DFT results

A neutral missing Ir atom (v_Ir) (next to 12 Ir) in NbIr7 (space group Fm-3m) (32-atom host supercell, Ir-rich regime) was studied in DFT (PBEsol) (remark: doubtful), where its formation energy equals 2.2 eV.
Within r2SCAN+SOC, a neutral missing Te atom (v_Te) in PtGeTe (space group Pca21) (relative to the pure elements, supercell of 24 atoms) (remark: doubtful: it includes the strain energy of another functional's geometry) is found to have a formation energy of 2.2 eV.
Within DFT (r2SCAN), neutral H in an interstitial position (H_i) in Y5S6 (space group C2/m) (33-atom host supercell, S-rich regime) is found to have a formation energy of 0.3 eV.
A neutral missing Sb atom (v_Sb) (next to 2 Pd) in Ca2Pd3Sb4 (space group I4/mmm) (relative to the pure elements, supercell of 36 atoms) was studied in r2SCAN+SOC (remark: doubtful: it includes the strain energy of another functional's geometry), where its formation energy equals 1.0 eV.
Within MACE-MPA-0 (machine-learned potential), a neutral Bi-on-La antisite (Bi_La) (site 1 of 3) in La7Bi3N2 (space group I4/mmm) (relative to the pure elements, supercell of 24 atoms) is found to have a formation energy of 0.1 eV.
Within hybrid DFT (HSE06), a neutral Ga-on-Cr antisite (Ga_Cr) in Ti2Cr2GaS8 (space group Imm2) (relative to the pure elements, supercell of 26 atoms) (remark: doubtful: it includes the strain energy of another functional's geometry) is found to have a formation energy of 1.3 eV.
A neutral missing C atom (v_C) (next to 2 Ta and 4 Ti) in TiTaC2 (space group P4/mmm) (relative to the pure elements, supercell of 32 atoms) was studied in PET-OMAD-S (machine-learned potential), where its formation energy equals 0.9 eV.
A neutral Se-on-Te antisite (Se_Te) in a sheet of ordered ZrSe1.5Te0.5 (relative to the pure elements, supercell of 36 atoms) was studied in PET-OMat-S (machine-learned potential), where its formation energy equals -0.7 eV.
A neutral missing Sc atom (v_Sc) in ordered Sc0.5Ga0.5N (space group R-3m) (relative to the pure elements, supercell of 28 atoms) was studied in DFT (r2SCAN), where its formation energy equals 9.1 eV.
Within DFT (LDA), neutral O in an interstitial position (O_i) in In3N2P (space group Cc) (relative to the pure elements, supercell of 36 atoms) (remark: doubtful: it includes the strain energy of another functional's geometry) is found to have a formation energy of -1.5 eV.
A neutral missing Cr atom (v_Cr) in Ta2CrRu (space group Fm-3m) (relative to the pure elements, supercell of 32 atoms) was studied in hybrid DFT (HSE06) (remark: doubtful: it includes the strain energy of another functional's geometry), where its formation energy equals 1.4 eV.
A neutral Pt vacancy (next to 8 Al and 2 Cu) in IrPt2CuAl8 (space group C222) (36-atom cell, from the pure elements) was studied in hybrid DFT (HSE06) (remark: doubtful: it includes the strain energy of another functional's geometry), where its formation energy equals 3.1 eV.
Within DFT (r2SCAN), a neutral missing Ga atom (v_Ga) in BaAu3Ga2 (space group P6/mmm) (relative to the pure elements, supercell of 36 atoms) is found to have a formation energy of 0.8 eV.
Within DFT (LDA), a neutral missing Y atom (v_Y) (site 3 of 3) in Y5C (space group R-3m) (24-atom host supercell, Y-rich regime) (remark: doubtful: it includes the strain energy of another functional's geometry) is found to have a formation energy of 2.2 eV.
Neutral H in an interstitial position (H_i) in ScPdCuSn (space group F-43m) (relative to the pure elements, supercell of 32 atoms) was studied in vdW-DF2 (remark: doubtful: it includes the strain energy of another functional's geometry), where its formation energy equals 1.0 eV.
A neutral Ir-on-Al antisite (11-fold site) in HfIrAl5 (space group P4/mmm) (56-atom cell, from the pure elements) was studied in r2SCAN+rVV10, where its formation energy equals -0.2 eV.
Within DFT (PBEsol), a neutral As-on-Te antisite (As_Te) in La2AsTe (space group P4/mmm) (relative to the pure elements, supercell of 32 atoms) is found to have a formation energy of -0.3 eV.
A neutral Al-on-Pt antisite (Al_Pt) in PtNi3Al4 (space group I4/mmm) (relative to the pure elements, supercell of 32 atoms) was studied in DFT (r2SCAN), where its formation energy equals 2.5 eV.
A neutral In vacancy (site 2 of 5) in In5AlAs3Sb3 (space group Pm) (24-atom cell, from the pure elements) was studied in DFT (r2SCAN) (remark: doubtful), where its formation energy equals 3.0 eV.
A neutral missing Ag atom (v_Ag) in Pd2AgZn (space group P4/mmm) (relative to the pure elements, supercell of 32 atoms) was studied in MS-B86bl (remark: doubtful: it includes the strain energy of another functional's geometry), where its formation energy equals 1.5 eV.
A neutral Nb-on-Ti antisite in TiNb2 (space group I4/mmm) (27-atom cell, Nb-rich) was studied in r2SCAN+SOC (remark: doubtful: it includes the strain energy of another functional's geometry), where its formation energy equals 0.0 eV.
Within DFT (PBEsol), a neutral Hf interstitial (Hf_i) in MgHf12Al3 (space group P4/mmm) (relative to the pure elements, supercell of 32 atoms) is found to have a formation energy of 5.2 eV.
Within PBEsol+SOC, a neutral Cu vacancy in Nb2CuSn (space group P4/mmm) (32-atom cell, from the pure elements) (remark: doubtful: it includes the strain energy of another functional's geometry) is found to have a formation energy of 1.7 eV.
A neutral missing Cr atom (v_Cr) (site 1 of 2) in Cr2TiW2N5 (space group P3m1) (relative to the pure elements, supercell of 40 atoms) was studied in MACE-MPA-0 (machine-learned potential), where its formation energy equals 0.5 eV.